Computed values

r2SCAN+rVV10 run on Bi3AuSr in Pmn2_1, #31 finished: principal component of the electric field gradient at the strontium site = 3.49 ×10²¹ V/m², electric field gradient asymmetry η at the strontium nucleus = 0.33, Sr quadrupolar coupling constant C_Q (absolute value) = 25.7 MHz, highest pure quadrupole resonance frequency of strontium = 4.25 MHz
HSE run on ordered Hf1.5Zr0.5SnC in P3m1, #156 finished: calculated band gap E_g = 0.00 eV
r²SCAN run on PdCd3Ca3O8 in R-3m, #166 finished: energy separation ΔE to the next valence band = 0.00 eV
r²SCAN run on Al6Ni5Cr in Cmmm, #65 finished: principal component of the electric field gradient at the chromium site = -0.74 ×10²¹ V/m², electric field gradient asymmetry η at the chromium nucleus = 0.51, Cr quadrupolar coupling constant C_Q (absolute value) = 2.70 MHz, highest pure quadrupole resonance frequency of chromium = 1.41 MHz
r²SCAN run on Al4Cu9La in I4/mcm, #140 finished: worst-axis resistivity scaling figure of merit ρ_0 × λ = 19.2 ×10⁻¹⁶ Ω m²
r²SCAN run on Sc2In in P63/mmc finished: unscreened free-carrier plasma energy ħω_p = 2.56 eV, smallest principal Drude plasma energy ħω_p = 2.23 eV, lowest plasmon energy ħω_pl = 13.16 eV, negative of the ratio of the real to the imaginary part of the permittivity at 633 nm = 0.00, solar-weighted absorptance of an optically thick sample = 49 %, luminous transmittance T_lum for a 10 nm thin film = 33 %
r²SCAN run on InNb4S8 in P63/mmc finished: worst-axis resistivity scaling figure of merit ρ_0 × λ = 54.3 ×10⁻¹⁶ Ω m²
r2SCAN+U run on RhCuSr2O5 in Cmc2_1, #36 finished: ⟨V_Bader⟩(Sr) = 15.5 Å³, ⟨V_Bader⟩(Cu) = 10.9 Å³, ⟨V_Bader⟩(Rh) = 11.8 Å³, ⟨V_Bader⟩(O) = 12.6 Å³
r2SCAN shifted to the HSE06 gap run on AgP3O9 in C222_1, #20 finished: static refractive index n(0) = 2.69, high-frequency relative permittivity = 7.21, 589 nm refractive index = 1.64, optical birefringence (λ → ∞) = 0.198, Δn(589 nm) = 1.860, energy at which direct absorption first reaches 1 per micrometre = 1.62 eV
HSE run on Ba3Fe3Se7 in P63mc finished: calculated band gap E_g = 2.00 eV
r2SCAN shifted to the HSE06 gap run on SrHf4As6O24 in R-3, #148 finished: refractive index perpendicular to the c axis at 589 nm = 1.71, real part of the refractive index for E ∥ c at 589 nm = 1.72
r²SCAN run on Sr2ZnReO6 in P21/c finished: principal component of the electric field gradient at the strontium site = -3.73 ×10²¹ V/m², electric field gradient asymmetry η at the strontium nucleus = 0.64, Sr quadrupolar coupling constant C_Q (absolute value) = 27.5 MHz, highest pure quadrupole resonance frequency of strontium = 4.43 MHz, principal component of the electric field gradient at the zinc site = 2.34 ×10²¹ V/m², electric field gradient asymmetry η at the zinc nucleus = 0.49
r²SCAN run on Al2CS in I-42d, #122 finished: Al 3p orbital occupancy per atom = 1.5, C 2p orbital occupancy per atom = 3.9, DOS-weighted average of E − E_VBM over occupied C 2p states = -1.67 eV, S 3p orbital occupancy per atom = 4.7, DOS-weighted average of E − E_VBM over occupied S 3p states = -3.45 eV
r²SCAN run on Ti2Pd9In in P4/mmm finished: ⟨V_Bader⟩(Ti) = 9.6 Å³, ⟨V_Bader⟩(Pd) = 16.5 Å³, ⟨V_Bader⟩(In) = 14.7 Å³
r²SCAN run on Ca5Ge4 in C2/m, #12 finished: interband contribution to ε_2 at 3 eV = 15, interband contribution to ε_2 at 5 eV = 5.9
r²SCAN run on In2Ba6O in Fm-3m, #225 finished: number of interstitial electrons per formula unit = 0.37